optB88-vdW//rev-vdW-DF2 run on bond scission in AlH(CH3)2* to give AlH(CH3)* and CH3* on the RhAl(110) slab terminated by Al and Rh and precovered with rhodium at 15.8 atoms/nm², A = 1.01 nm² (remark: the same calculation in rev-vdW-DF2 missed its lab check on clean surfaces' barriers; a bond is so stretched that an adsorbate may be little more than its pieces; a pose with a barely broken bond is lower; an adsorbed state may be short-lived; it may split as it lands; the barrier may be far too high, as the top wasn't joined to the reactant; no saddle, as the path falls straight to the products) finished: energy barrier of the proposed pathway from the adsorbed reactant = 0.29 eV
optB88-vdW//rev-vdW-DF2 run on CoH(PF3)4* dissociation to Co(PF3)4* + H* over Si-precovered, Si-terminated CoSi2(111) (16.1 adatoms/nm²), A = 1.49 nm² (remark: the same calculation in rev-vdW-DF2 missed its lab check on clean surfaces' barriers; no saddle, and the path may rise further) finished: energy barrier of the proposed pathway from the adsorbed reactant = 0.24 eV, highest energy on the proposed pathway, relative to the vapor-phase reactant = -0.48 eV
optB88-vdW//rev-vdW-DF2 run on AlMe2Cp(a) → AlMeCp(a) + CH3(a) over Al/Ru-terminated RuAl (110) (remark: the same calculation in rev-vdW-DF2 missed its lab check; an adsorbate's ring lies on the surface, and has nearly left its metal; no saddle was found on the path) finished: energy barrier of the proposed pathway from the adsorbed reactant = 0.01 eV
rev-vdW-DF2 run on the reaction RhCl(PF3)2* → RhCl(PF3)* + PF3* on Rh(211) (remark: this method missed its lab check; a bond is so stretched that an adsorbate may be little more than its pieces; it probably has a faster way to split; no saddle, as the path falls straight to the products) finished: energy barrier of the proposed pathway from the adsorbed reactant = 0.21 eV
rev-vdW-DF2 run on the reaction SiI4* → SiI3* + I* on Si/Ti-terminated Ti5Si3(0001) (remark: this method missed its lab check; the program warned about an electronic state; an earlier saddle may be higher; it probably has a faster way to split; no saddle, and the path may rise further) finished: energy barrier of the proposed pathway from the adsorbed reactant = 0.00 eV, highest energy on the proposed pathway, relative to the vapor-phase reactant = -2.30 eV
optB88-vdW//rev-vdW-DF2 run on reaction Ni(PF3)* → Ni* + PF3* on Ni/Si-terminated NiSi(010) (axes b < a < c) (remark: the same calculation in rev-vdW-DF2 missed its lab check; the surface itself rearranges; no saddle, as the path falls straight to the products) finished: energy barrier of the proposed pathway from the adsorbed reactant = 0.47 eV
rev-vdW-DF2 run on reaction Ti(CH3)Cl3* → Ti(CH3)Cl2* + Cl* on Al-terminated γ-TiAl(110) precovered with 6.6 C2H5 per nm², A = 1.37 nm² (remark: this method missed its lab check on clean surfaces' barriers; the surface itself rearranges; an adsorbed state may be short-lived; the barrier may be far too high, as the path may not begin at the reactant's lowest pose; the layer rearranges into a higher form than its reference, and a lower one may exist; may include a further rebuilding of the surface; the barrier may be far too high, as the top wasn't joined to the reactant; no saddle, as the path falls straight to the products) finished: energy barrier of the proposed pathway from the adsorbed reactant = 1.65 eV
rev-vdW-DF2 run on the reaction SiH2Cl2* → SiHCl2* + H* on Si-terminated TaSi2(10-12) precovered with 7.9 Br per nm², 1.53 nm² cell (remark: this method missed its lab check on clean surfaces' barriers; the surface itself rearranges; an adsorbed state may be short-lived; it may split as it lands; the layer has a lower arrangement that the search missed; the layer rearranges into a higher form than its reference, and a lower one may exist; may include a further rebuilding of the surface; the barrier may be far too high, as the top wasn't joined to the reactant; no saddle, as the path falls straight to the products) finished: energy barrier of the proposed pathway from the adsorbed reactant = 1.54 eV
r²SCAN+rVV10//rev-vdW-DF2 run on elementary step *SiClOCH(CH3)2 → *SiOCH(CH3)2 + *Cl on the Si/Ti-terminated (131) facet of TiSi2 (C54 structure, a < b < c) (remark: the same calculation in rev-vdW-DF2 missed its lab check; no saddle, and the path may rise further) finished: energy barrier of the proposed pathway from the adsorbed reactant = 0.06 eV
RPBE//rev-vdW-DF2 run on O3* → O2* + O* step on the (10-15) facet of Ru precovered with 1.2 DMPD per nm², 1.69 nm² cell, dmpd: 2,4-dimethylpentadienyl (remark: an adsorbed state may be short-lived; it may split as it lands; no saddle was found on the path) finished: energy barrier of the proposed pathway from the adsorbed reactant = 0.00 eV, maximum energy along the proposed path relative to the separately adsorbed products = 3.32 eV
optB88-vdW//rev-vdW-DF2 run on elementary step Al(CH3)2Cl* → Al(CH3)Cl* + CH3* on the Al-terminated D0₂₃-ZrAl3(110) slab (remark: the same calculation in rev-vdW-DF2 missed its lab check; no saddle, as the path falls straight to the products; the top lies below the separated reactants or products) finished: energy barrier of the proposed pathway from the adsorbed reactant = -0.06 eV, highest energy on the proposed pathway, relative to the vapor-phase reactant = -1.48 eV
RPBE//rev-vdW-DF2 run on the reaction Ir(C2H4)2(acac)* → Ir(C2H4)(acac)* + C2H4* on Ir(111) precovered with 6.2 CH3 per nm², 1.61 nm² cell, acac: acetylacetonate (remark: a lower path may have been missed; no saddle was found on the path; the reactant is unbound in this method, so this means little) finished: energy barrier of the proposed pathway from the adsorbed reactant = 4.58 eV
r²SCAN+rVV10//rev-vdW-DF2 run on decomposition of adsorbed Hf(NH3)Br4 to adsorbed HfBr4 and adsorbed NH3 on Hf/N-terminated HfN(100) (remark: the same calculation in rev-vdW-DF2 missed its lab check; a stray imaginary mode, so a lower structure may lie near; no saddle was found on the path) finished: energy barrier of the proposed pathway from the adsorbed reactant = 1.15 eV
rev-vdW-DF2 run on the reaction Al(CH3CH(CH2)CH3)Cl2* → AlCl2* + CH3CH(CH2)CH3* on Al-terminated NiAl(100) (remark: this method missed its lab check; the barrier may be far too high, as the top wasn't joined to the reactant; no saddle, as the path falls straight to the products) finished: energy barrier of the proposed pathway from the adsorbed reactant = 0.58 eV, highest energy on the proposed pathway, relative to the vapor-phase reactant = -2.13 eV
r²SCAN+rVV10//rev-vdW-DF2 run on reaction RuF5* → RuF4* + F* on Ru/Si-terminated CsCl-type RuSi(110) precovered with 10.3 H per nm², A = 0.97 nm² (remark: the same calculation in rev-vdW-DF2 missed its lab check on clean surfaces' barriers; the layer rearranges into a higher form than its reference, and a lower one may exist; it may split as it lands; the barrier may be far too high, as the path may not begin at the reactant's lowest pose; the barrier may be far too high, as the top wasn't joined to the reactant; no saddle, as the path falls straight to the products) finished: energy barrier of the proposed pathway from the adsorbed reactant = 0.46 eV
r²SCAN+rVV10//rev-vdW-DF2 run on reaction AlCpI* → AlI* + (Cp)* on Al-terminated Ni2Al3(10-11) (remark: the same calculation in rev-vdW-DF2 missed its lab check; the barrier may be far too high, as the top wasn't joined to the reactant; no saddle, as the path falls straight to the products) finished: energy barrier of the proposed pathway from the adsorbed reactant = 0.26 eV
optB88-vdW//rev-vdW-DF2 run on reaction AlH3(N(CH3)3)* → AlH3* + N(CH3)3* on Al/Sc-terminated Al3Sc(111) precovered with 3.0 (Cp) per nm², A = 2.03 nm² (remark: the same calculation in rev-vdW-DF2 missed its lab check on clean surfaces' barriers; the surface itself rearranges; may include a further rebuilding of the surface; no saddle was found on the path) finished: energy barrier of the proposed pathway from the adsorbed reactant = 0.68 eV
r²SCAN+rVV10//rev-vdW-DF2 run on MoO2Br(ads) → MoOBr(ads) + O(ads) on Si-terminated Mo5Si3(110) (remark: the same calculation in rev-vdW-DF2 missed its lab check; the barrier may be far too high, as the top wasn't joined to the reactant; no saddle, as the path falls straight to the products) finished: energy barrier of the proposed pathway from the adsorbed reactant = 0.52 eV